With HISS, we obtain for Ga substituting for Hf near the a-HfO2/a-In3GaZn2O8 interface (0.1 Å deep in the a-In3GaZn2O8 layer measured from interface 1, bonded to 6 O) (remark: one site in one model; shallow levels aren't counted) a most stable defect charge state with the Fermi energy at the amorphous In3GaZn2O8 valence-band edge of 1 e and a thermodynamically stable charge state for EF at the a-In3GaZn2O8 CBM of -1 e.